Computed values

Within r²SCAN shifted to the HSE06 gap, Bi$_{2}$FeHf$_{2}$Pt (I$\bar{4}$2d) is found to have a calculated offset of the absorption onset above the band gap of 0.21 eV, an absorption threshold for vertical transitions at α = 10 μm⁻¹ of 1.78 eV, a direct optical absorption coefficient α at λ = 589 nm of 41 per μm and a theoretical maximum power conversion efficiency of a 0.5 μm thick solar cell from direct absorption of 20.7 %. Within r²SCAN+rVV10 shifted to the HSE06 gap, LaNp$_{3}$Rb$_{4}$S$_{8}$ (R$\bar{3}$m) is found to have a calculated offset of the absorption onset above the band gap of 0.08 eV, an absorption threshold for vertical transitions at α = 10 μm⁻¹ of 2.18 eV, a direct optical absorption coefficient α at λ = 589 nm of 9.2 per μm and a theoretical maximum power conversion efficiency of a 0.5 μm thick solar cell from direct absorption of 28.1 %. Within r²SCAN+rVV10 shifted to the HSE06 gap, Cs$_{2}$F$_{4}$I$_{2}$Ru (C2/m) is found to have a calculated offset of the absorption onset above the band gap of 0.17 eV, an absorption threshold for vertical transitions at α = 10 μm⁻¹ of 2.70 eV, a direct optical absorption coefficient α at λ = 589 nm of 0.015 per μm and a theoretical maximum power conversion efficiency of a 0.5 μm thick solar cell from direct absorption of 15.0 %. Ag2Se2O7 (C2/m) was studied in r²SCAN shifted to the HSE06 gap, where its calculated offset of the absorption onset above the band gap equals 0.70 eV, its absorption threshold for vertical transitions at α = 10 μm⁻¹ equals 3.25 eV, its direct optical absorption coefficient α at λ = 589 nm equals 0.00 per μm and its theoretical maximum power conversion efficiency of a 0.5 μm thick solar cell from direct absorption equals 7.2 %. BiInSe$_{5}$Sr$_{2}$ (Cmc2$_{1}$) was studied in r²SCAN+rVV10 shifted to the HSE06 gap, where its calculated offset of the absorption onset above the band gap equals 0.52 eV, its absorption threshold for vertical transitions at α = 10 μm⁻¹ equals 2.88 eV, its direct optical absorption coefficient α at λ = 589 nm equals 0.27 per μm and its theoretical maximum power conversion efficiency of a 0.5 μm thick solar cell from direct absorption equals 13.8 %. Within r²SCAN shifted to the HSE06 gap, AgMg$_{2}$Nb$_{2}$O$_{8}$ (P$\bar{1}$) is found to have a calculated offset of the absorption onset above the band gap of 0.04 eV, an absorption threshold for vertical transitions at α = 10 μm⁻¹ of 2.25 eV, a direct optical absorption coefficient α at λ = 589 nm of 0.00 per μm and a theoretical maximum power conversion efficiency of a 0.5 μm thick solar cell from direct absorption of 17.9 %. Within r²SCAN+rVV10 shifted to the HSE06 gap, Cl$_{3}$FrGe (R3m) is found to have a calculated offset of the absorption onset above the band gap of 0.02 eV, an absorption threshold for vertical transitions at α = 10 μm⁻¹ of 3.30 eV, a direct optical absorption coefficient α at λ = 589 nm of 0.00 per μm and a theoretical maximum power conversion efficiency of a 0.5 μm thick solar cell from direct absorption of 9.7 %. BrInPbS$_{2}$ (P2$_{1}$/m) was studied in r²SCAN+rVV10 shifted to the HSE06 gap, where its calculated offset of the absorption onset above the band gap equals 0.72 eV, its absorption threshold for vertical transitions at α = 10 μm⁻¹ equals 3.55 eV, its direct optical absorption coefficient α at λ = 589 nm equals 0.00 per μm and its theoretical maximum power conversion efficiency of a 0.5 μm thick solar cell from direct absorption equals 4.2 %. Within r²SCAN shifted to the HSE06 gap with spin–orbit coupling, Bi$_{2}$O$_{3}$ (bismuth oxide) (P1) is found to have a calculated offset of the absorption onset above the band gap of 0.11 eV, an absorption threshold for vertical transitions at α = 10 μm⁻¹ of 3.03 eV, a direct optical absorption coefficient α at λ = 589 nm of 0.00 per μm and a theoretical maximum power conversion efficiency of a 0.5 μm thick solar cell from direct absorption of 13.2 %. O$_{12}$Os$_{3}$Rb$_{2}$Ta (R$\bar{3}$m) was studied in r²SCAN shifted to the HSE06 gap, where its calculated offset of the absorption onset above the band gap equals 0.01 eV, its absorption threshold for vertical transitions at α = 10 μm⁻¹ equals 1.01 eV, its direct optical absorption coefficient α at λ = 589 nm equals 51 per μm and its theoretical maximum power conversion efficiency of a 0.5 μm thick solar cell from direct absorption equals 31.0 %. Rb2CuHCl6 (I4/mmm) was studied in r²SCAN+rVV10 shifted to the HSE06 gap, where its calculated offset of the absorption onset above the band gap equals 0.12 eV, its absorption threshold for vertical transitions at α = 10 μm⁻¹ equals 2.15 eV, its direct optical absorption coefficient α at λ = 589 nm equals 5.1 per μm and its theoretical maximum power conversion efficiency of a 0.5 μm thick solar cell from direct absorption equals 23.1 %. Within r²SCAN+U shifted to the HSE06 gap, CsMn3O6 (C2/m) is found to have a calculated offset of the absorption onset above the band gap of 0.10 eV, an absorption threshold for vertical transitions at α = 10 μm⁻¹ of 2.63 eV, a direct optical absorption coefficient α at λ = 589 nm of 0.00 per μm and a theoretical maximum power conversion efficiency of a 0.5 μm thick solar cell from direct absorption of 15.2 %. AmCs$_{4}$O$_{5}$ (I4) was studied in r²SCAN shifted to the HSE06 gap, where its calculated offset of the absorption onset above the band gap equals 0.02 eV, its absorption threshold for vertical transitions at α = 10 μm⁻¹ equals 3.91 eV, its direct optical absorption coefficient α at λ = 589 nm equals 0.00 per μm and its theoretical maximum power conversion efficiency of a 0.5 μm thick solar cell from direct absorption equals 8.0 %. As$_{2}$CaSi (I$\bar{4}$2d) was studied in r²SCAN shifted to the HSE06 gap, where its calculated offset of the absorption onset above the band gap equals 0.82 eV, its absorption threshold for vertical transitions at α = 10 μm⁻¹ equals 2.76 eV, its direct optical absorption coefficient α at λ = 589 nm equals 0.00 per μm and its theoretical maximum power conversion efficiency of a 0.5 μm thick solar cell from direct absorption equals 8.9 %. Within r²SCAN shifted to the HSE06 gap with spin–orbit coupling, Zr2Ni2AlBi (I-42d) is found to have a calculated offset of the absorption onset above the band gap of 0.13 eV, an absorption threshold for vertical transitions at α = 10 μm⁻¹ of 1.25 eV, a direct optical absorption coefficient α at λ = 589 nm of 46 per μm and a theoretical maximum power conversion efficiency of a 0.5 μm thick solar cell from direct absorption of 20.1 %. CeLaO$_{2}$Se (P3m1) was studied in r²SCAN shifted to the HSE06 gap, where its calculated offset of the absorption onset above the band gap equals 0.09 eV, its absorption threshold for vertical transitions at α = 10 μm⁻¹ equals 2.83 eV, its direct optical absorption coefficient α at λ = 589 nm equals 0.00 per μm and its theoretical maximum power conversion efficiency of a 0.5 μm thick solar cell from direct absorption equals 7.2 %.